crystal	space group	system	functional	remark	result
α-gallium nitride	-	N_{i}-P_{N} complex, charge -1	r2SCAN	such values missed their lab check	initial-state N 1s binding-energy shift from the perfect crystal (one atom 0.8 Å from the defect's centre) -1.80 eV; initial-state N 1s binding-energy shift from the perfect crystal (one atom 3.0 Å from the defect's centre) -0.93 eV; initial-state N 1s binding-energy shift from the perfect crystal (mean over 2 atoms 3.1 Å from the defect's centre) -0.39 eV; initial-state N 1s binding-energy shift from the perfect crystal (one atom 3.2 Å from the defect's centre, the 3rd highest in value of 3 sorts there) -0.98 eV; initial-state N 1s binding-energy shift from the perfect crystal (one atom 3.2 Å from the defect's centre, the 2nd highest in value of 3 sorts there) -0.49 eV; initial-state N 1s binding-energy shift from the perfect crystal (one atom 3.2 Å from the defect's centre, the highest in value of 3 sorts there) -0.43 eV
interstitial N in a Ti3AlC(001)/a-HfO2/Ti3AlC(001) stack	-	in the electrode's outer plane at interface 1, 7.2×10¹³ per cm²	r2SCAN	one site in one model	length of the N atom's shortest bond, to Ti 2.01 Å; Bader charge of the N atom -2.14 e
a (111) superlattice of perovskite SrTiO3 and LaAlO3	-	3 and 1 cation planes in turn, stress-free, space group P1, pseudocubic axes a ≤ b ≤ c	PBEsol on r2SCAN+rVV10 geometries	not checked against measurements	mean Born effective charge of Sr along a 2.55 e; mean Born effective charge of Sr along b 2.56 e; mean Born effective charge of Sr along c 2.59 e; mean Born effective charge of La along a 4.33 e; mean Born effective charge of La along b 4.37 e; mean Born effective charge of La along c 4.41 e
the reaction C2H6* → C2H5* + H* on Pt(111)	-	-	rev-vdW-DF2	-	C-H distance in the transition state (breaking bond) 1.49 Å; magnitude of the transition state's imaginary frequency (rigid slab) 916 cm-1; net Bader charge on the adsorbate in the transition state 0.19 e; zero-point correction to the forward barrier -0.12 eV
disordered RuO2 layer on Ru(0001), with 3.8 OH per nm² (a model of ruthenium's native oxide)	-	reaction O-H* + Hf(NMe2)4 → O-Hf(NMe2)3* + HNMe2 (Hf(NMe2)4 = tetrakis(dimethylamido)hafnium), 1.57 nm² cell, gas at 10 Pa	transition-state theory on r2SCAN+rVV10	this method missed its lab check on sticking probabilities; a structure isn't fully relaxed; includes a change of the surface's moments; includes a rearrangement of the surface; one patch of a glass that a learned potential made	log10 of the net rate per site in s⁻¹, ignoring competing reactions (150 °C) 4.1; log10 of the net rate per site in s⁻¹, ignoring competing reactions (250 °C) 4.1; log10 of the net rate per site in s⁻¹, ignoring competing reactions (350 °C) 4.0; log10 of the net rate per site in s⁻¹, ignoring competing reactions (450 °C) 4.0
bixbyite In2O3	Ia-3	Y on In's site, charge 0, on the In site with 6 O at 2.13 to 2.23 Å, atom: O with 3 In at 2.16 to 2.24 Å and 1 Y at 2.20 Å, 2.2 Å from the defect	r2SCAN ΔSCF	such values missed their lab check	core-level O 1s binding-energy shift (relative to the perfect crystal) -0.09 eV; initial-state part of the O 1s shift (relative to the perfect crystal) -0.22 eV; final-state (screening) part of the O 1s shift (relative to the perfect crystal) 0.13 eV
monoclinic Hf0.5Zr0.5O2, space group P21/c, doped with calcium (9.38% of cation sites) and containing 4.69% compensating oxygen vacancies	-	stress-free, one quasi-random Zr15Hf14Ca3O61 cell	r2SCAN+rVV10	-	mean static permittivity (at fixed strain) 17.8; lowest principal static permittivity (at fixed strain) 15.6; middle principal static permittivity (at fixed strain) 18.3; highest principal static permittivity (at fixed strain) 19.5
amorphous Al2O3 on amorphous InGa3Zn2O8	-	Al atom (bonded to 4 O at 1.75 to 1.78 Å; 4.2 Å into the amorphous Al2O3 from the interface) in a stack	r2SCAN ΔSCF on HSE06 geometries	atoms' shifts narrowly missed their lab check; one small model of the interface; the frozen core made Al's shifts 12% off in test molecules	core-level Al 2p binding-energy shift (relative to the mean line inside the amorphous Al2O3) -0.42 eV